First-principles data

Task: estimate the ωB97M-V//ωB97X-D3(BJ) result for gaseous Hf(OH) (name: hydroxohafnium) (remark: not checked against measurements; spin-contaminated).
Answer: first vertical ionization energy 6.54 eV and IP_ad 6.42 eV